DFT results

CdTiTeO6 (#163) by r²SCAN => computed band gap Eg 2.80 eV